LaAgAs2 (Pbcm), (010) surface, ending in half a plane of La over La and 2 As | r2SCAN meta-GGA | WF 2.21 eV
2H-WSe₂ (P6₃/mmc, no. 194), interstitial Fe | r2SCAN+rVV10 with HSE06 band edges | number of unpaired electrons in the +1 charge state 3 | number of unpaired electrons in the 0 charge state 2 | number of unpaired electrons in the -1 charge state 1
TiO2, Hf migration by the vacancy mechanism, rutile, on Ti's site, paired with a vacancy of Ti, charge -4 | RPA+ on r2SCAN's orbitals (remark: this method missed its lab check) | [0 0 1] migration barrier 2.46 eV
SrMg2As2 (P-3m1), Sr on Mg's site, in the growth that favours it most | r2SCAN+rVV10 with HSE06 band edges | defect formation energy with EF halfway between the VBM and CBM 1.07 eV
alpha-Al₂O₃, defect pair of a Mg substitutional on Al and a La substitutional on Al | r2SCAN meta-GGA | pairing energy (isolated defects minus complex) for La_Al²⁺ + Mg_Al⁰ ⇌ (La_Al–Mg_Al)²⁺ 0.42 eV | pairing energy (isolated defects minus complex) for La_Al⁺ + Mg_Al⁻ ⇌ (La_Al–Mg_Al)⁰ 0.71 eV | pairing energy (isolated defects minus complex) for La_Al⁰ + Mg_Al⁻ ⇌ (La_Al–Mg_Al)⁻ 0.08 eV
TmBe₁₃ (Fm3̄c, no. 226), (1 1 0) face, terminated by half a plane of TmBe, with Be beneath | r2SCAN meta-GGA | WF 3.99 eV
wurtzite BeSe, Be interstitial | r2SCAN with HSE06 band edges | ZPL for capture of a valence-band hole (initial charge state 0) 2.42 eV | dFC (hole capture, initial charge state 0) 1.82 eV | average vibrational quantum for hole capture by a center of charge 0 36 meV | Huang–Rhys factor (lower bound) for hole capture in the 0 charge state 50.5 | classical barrier ΔEb for non-radiative hole capture in the 0 charge state 0.05 eV
MgHgSn₂P₄ (I4̄, no. 82), Hg vacancy | r2SCAN+rVV10 with HSE06 band edges (remark: further charges may be stable) | emission FWHM at 300 K for electron capture in charge state +1 0.31 eV
Ga2SiSe (I-42d) | r2SCAN with HSE06 band edges | p-type pinning level above the valence band edge 0.34 eV | n-type Fermi-level limit below the conduction band edge 0.48 eV
CaZn₂F₆ (P3̄1m, no. 162), (112̄0) face, terminated by 2 F, with F beneath, from the bulk band edges | r2SCAN meta-GGA | E_vac − E_CBM 3.20 eV
ScInS₃ (Cmc2₁, no. 36), F substitutional on S, at (0, 0.06, 0.75) on Wyckoff site 4a, growth optimized to form this defect | r2SCAN+rVV10 with HSE06 band edges | defect formation energy with EF halfway between the VBM and CBM 1.20 eV
spinel CdSc₂Se₄, (1 1 1) face, terminated by half a plane of Sc, with Cd beneath, from the bulk band edges | r2SCAN+rVV10 | E_vac − E_CBM 4.21 eV